DFT results

* Cu₂HfSSe₂ [C2/m]: DFT-PBEsol directionally averaged hole effective mass (harmonic mean) 0.404 m_e, modulus of rigidity (Hill average) 25.37 GPa, Hill-averaged Young's modulus 66.50 GPa, Poisson's ratio from the Hill-averaged bulk and shear moduli 0.310, longitudinal sound velocity v_l (polycrystalline) 3.619 km s⁻¹
* Sr2ZrSnO6 [P21/c]: DFT-r2SCAN (remark: doubtful) directionally averaged hole effective mass (harmonic mean) 2.454 m_e
* BeCd₃Te₃Se [R3m]: DFT-r2SCAN directionally averaged hole effective mass (harmonic mean) 0.372 m_e, modulus of rigidity (Hill average) 18.57 GPa, Hill-averaged Young's modulus 49.27 GPa, energy relative to the composition-weighted average of BeCd₃Se₄ and BeCd₃Te₄ in their P-43m forms 12.76 meV per atom, Poisson's ratio from the Hill-averaged bulk and shear moduli 0.326, longitudinal sound velocity v_l (polycrystalline) 3.596 km s⁻¹
* Cu3AgCd2I8 [C2]: GFN1-xTB (tight binding) directionally averaged hole effective mass (harmonic mean) 0.850 m_e, energy relative to the composition-weighted average of Ag₂CdI₄ and Cu₂CdI₄ in their I-42m forms -2.551 meV per atom
* CuTeSeCl [P2₁/c], atomically thin sheet, 1L: r2SCAN+D3(BJ) directionally averaged hole effective mass (harmonic mean) 0.809 m_e
* RbNaPb2As2 [P3m1]: DFT-PBEsol (remark: doubtful: the gap is so narrow that the bands may be inverted) directionally averaged hole effective mass (harmonic mean) 0.349 m_e
* thallium nitrite (TlNO₂) [P3₁21]: DFT (LDA) (remark: doubtful) directionally averaged hole effective mass (harmonic mean) 1.513 m_e
* CaSn2Te3 [P-3m1]: OFR2 directionally averaged hole effective mass (harmonic mean) 0.142 m_e